Calculated properties

Within r2SCAN+rVV10, a film of tetragonal Ti5Te4 (100) on orthorhombic MgTi2O5 (001) is found to have a minimum interfacial distance of 1.92 Å and an interface dipole potential step ΔV of 1.45 eV. Fm-3m CaO(100) on C2/m Gd3BiO3(20-1) was studied in r2SCAN+rVV10 with HSE06 band edges (remark: 4f levels left out), where its barrier height for holes going from CaO to Gd3BiO3 equals -4.09 eV and its barrier height for electrons going from Gd3BiO3 to CaO equals 0.602 eV. cubic AlAs (110)/antiferroelectric PbZrO3 (001) was studied in r2SCAN+rVV10 with HSE06 band edges, where its barrier height for holes going from AlAs to PbZrO3 equals 2.40 eV and its barrier height for electrons going from PbZrO3 to AlAs equals 0.850 eV. wurtzite-derived Mg2PN3 (100)/TiO2 (100) (P42/mnm) was studied in r2SCAN+rVV10 with HSE06 band edges, where its barrier height for holes going from Mg2PN3 to TiO2 equals 2.14 eV and its barrier height for electrons going from TiO2 to Mg2PN3 equals 3.91 eV. Within r2SCAN+rVV10, a film of body-centered cubic Na (110) on cubic Pd3Sn (111) is found to have an ideal work of separation of 1.45 J/m2, a minimum interfacial distance of 2.73 Å and a Φ(Na) − Φ(Pd3Sn) of -1.73 eV. the Al0.125Ga0.875As0.4375P0.5625/Ga0.8125Al0.1875As heterojunction grown on GaAs(001) was studied in HSE06 with spin–orbit coupling, where its barrier height for electrons going from Al0.125Ga0.875As0.4375P0.5625 to Ga0.8125Al0.1875As equals -0.0901 eV, its barrier height for holes going from Al0.125Ga0.875As0.4375P0.5625 to Ga0.8125Al0.1875As equals -0.125 eV, its calculated Eg(Al0.125Ga0.875As0.4375P0.5625) equals 1.75 eV and its calculated Eg(Al0.1875Ga0.8125As) equals 1.53 eV. Within r2SCAN+rVV10, Fm-3m Au(111) on Pca21 HfO2(100), fit 4 (remark: this method failed a lab check: work of separation) is found to have an ideal work of separation of 0.674 J/m2. Within r2SCAN+rVV10 with HSE06 band edges, hexagonal InGaO3 (11-20)/cubic AgBr (100) is found to have a barrier height for holes going from InGaO3 to AgBr of -1.26 eV and a barrier height for electrons going from AgBr to InGaO3 of 0.0933 eV. Within r2SCAN+rVV10, P-421c Pd4Se(110) on P63mc MoN(10-11) is found to have an ideal work of separation of 3.13 J/m2, a minimum interfacial distance of 2.08 Å and a Φ(Pd4Se) − Φ(MoN) of 0.825 eV. Within r2SCAN+rVV10, Pnnm In4Se3(010) on Pbam PbZrO3(100) is found to have an ideal work of separation of 0.652 J/m2, a minimum interfacial distance of 2.20 Å and an interface dipole potential step ΔV of 1.92 eV. Cmcm YSi(001) on I4/mmm Sr2ZnN2(110) was studied in r2SCAN+rVV10 (remark: this method failed a lab check: work of separation), where its ideal work of separation equals 1.23 J/m2. Si0.6875Ge0.3125/Si0.375Ge0.625 on Si0.5Ge0.5(110) was studied in HSE06 with spin–orbit coupling, where its barrier height for electrons going from Si0.6875Ge0.3125 to Si0.375Ge0.625 equals 0.161 eV, its barrier height for holes going from Si0.6875Ge0.3125 to Si0.375Ge0.625 equals -0.256 eV, its calculated Eg(Si0.6875Ge0.3125) equals 0.997 eV and its calculated Eg(Si0.375Ge0.625) equals 0.902 eV. Within r2SCAN+rVV10, a film of hexagonal Re (10-10) on orthorhombic FeB (001) is found to have an ideal work of separation of 4.67 J/m2, a minimum interfacial distance of 2.09 Å and a Φ(Re) − Φ(FeB) of 0.117 eV. As measured, Pt on MgO has a work of adhesion of 1.51 J/m² ((100) face, solid metal particles, ultrahigh vacuum, GISAXS particle shape). Within r2SCAN+rVV10, Pt(111) on MgO(110) (rock salt structure) (remark: this method failed a lab check: a work of adhesion's change between two substrates) is found to have an ideal work of separation of 2.15 J/m2, a work of adhesion (lesser of the work of separation and twice the metal surface energy) of 2.15 J/m2 and an equilibrium contact angle of 88.6 deg. GaSb/In0.375Al0.625As0.8125Sb0.1875 on GaSb(001) was studied in HSE06 with spin–orbit coupling, where its barrier height for electrons going from GaSb to In0.375Al0.625As0.8125Sb0.1875 equals -0.151 eV, its barrier height for holes going from GaSb to In0.375Al0.625As0.8125Sb0.1875 equals 0.588 eV, its calculated Eg(GaSb) equals 0.589 eV and its calculated Eg(In0.375Al0.625As0.8125Sb0.1875) equals 1.03 eV. Within r2SCAN+rVV10 with HSE06 band edges, monoclinic HfSe3 (101)/orthorhombic Cs2Se3 (010) is found to have a barrier height for holes going from HfSe3 to Cs2Se3 of -0.162 eV and a barrier height for electrons going from Cs2Se3 to HfSe3 of -0.974 eV. P3121 Se(10-10) on I-42d CuAlS2(101) was studied in r2SCAN+rVV10 with HSE06 band edges, where its barrier height for holes going from Se to CuAlS2 equals 0.510 eV and its barrier height for electrons going from CuAlS2 to Se equals -1.05 eV. ML GeS supported on NiAl (110) was studied in r2SCAN+rVV10 (remark: the sheet didn't stay whole), where its work of separation without relaxation equals 1.14 J/m2, its out-of-plane spacing between the 2D layer and the electrode equals 2.44 Å, its contact work function equals 4.89 eV and its sheet-induced vacuum level shift equals -0.281 eV. the Pd (001)/LiNbO3 (11−20) interface was studied in r2SCAN+rVV10 with HSE06 band edges, where its φBn equals 1.41 eV. Within r2SCAN+rVV10, hexagonal Bi3 Cu1 Ti2 Zr3 [#193] (remark: the magnetic order is undecided) is found to have a largest site-resolved magnetic moment of 0.32 Bohr magnetons, a magnetization of 0.00 T, a Fermi-level spin polarization magnitude of 0.00 % and an energy advantage of parallel spin alignment over the best alternative arrangement of -1 meV per magnetic atom. Within r2SCAN+rVV10, a film of hexagonal SrPd5 (10-10) on cubic InP (110) is found to have a minimum interfacial distance of 2.21 Å and an interface dipole potential step ΔV of 0.784 eV. Within r2SCAN+rVV10, a film of tetragonal Mo5Si3 (101) on rhombohedral GeTe (11-20) is found to have a minimum interfacial distance of 2.53 Å and an interface dipole potential step ΔV of -0.571 eV. Within r2SCAN+rVV10, a film of hexagonal Tm (0001) on cubic TaN (100) is found to have an ideal work of separation of 3.15 J/m2, a minimum interfacial distance of 2.25 Å and a Φ(Tm) − Φ(TaN) of 0.415 eV. tetragonal BaZrN2 (001)/hexagonal MoTe2 (0001) was studied in r2SCAN+rVV10 with HSE06 band edges, where its barrier height for holes going from BaZrN2 to MoTe2 equals 0.526 eV and its barrier height for electrons going from MoTe2 to BaZrN2 equals 1.30 eV. Within an estimate of the branch point (r2SCAN), orthorhombic As3 Ca3 Ga1 [#62] is found to have an E_CNL − EV of 0.28 eV. Within r2SCAN+rVV10, a film of pyrochlore Lu2Sn2O7 (110) on cubic InP (110) is found to have an ideal work of separation of 0.927 J/m2, a minimum interfacial distance of 1.63 Å and an interface dipole potential step ΔV of -0.714 eV. Fm-3m Co2MnGe(110) on Fm-3m Na2Se(110), fit 2 was studied in r2SCAN+rVV10 (remark: this method failed a lab check: work of separation), where its ideal work of separation equals 0.918 J/m2. WSTe on Mo0.25W0.75S2 was studied in r2SCAN+rVV10 with HSE06 band edges (remark: this method failed a lab check: barrier for holes), where its barrier height for holes going from Mo0.25W0.75S2 to WSTe equals -1.30 eV. Within r2SCAN+rVV10, a film of face-centered cubic Au (111) on tetragonal CuAl2 (110) is found to have an ideal work of separation of 2.64 J/m2, a minimum interfacial distance of 2.57 Å and a Φ(Au) − Φ(CuAl2) of 0.967 eV. Within r2SCAN+rVV10 with HSE06 band edges, 2H delafossite AgAlO2 (10-10)/TiO2 (100) (P42/mnm) is found to have a barrier height for holes going from AgAlO2 to TiO2 of 1.68 eV and a barrier height for electrons going from TiO2 to AgAlO2 of 1.18 eV. Within r2SCAN+rVV10, a film of trigonal MgBr2 (0001) on cubic BAs (110) is found to have an ideal work of separation of 0.208 J/m2, a minimum interfacial distance of 3.69 Å and an interface dipole potential step ΔV of -0.125 eV. a film of monoclinic TiO (001) on rhombohedral RbLaO2 (0001) was studied in r2SCAN+rVV10, where its minimum interfacial distance equals 2.87 Å and its interface dipole potential step ΔV equals 2.30 eV.